Within r²SCAN+rVV10, Sr6Sn2O (space group #14) is found to have an energy of formation of -1.16 eV per atom.
Within r2SCAN meta-GGA, Pb16CoAlO32 (space group P2) (no spin) is found to have an energy of formation of -1.08 eV per atom.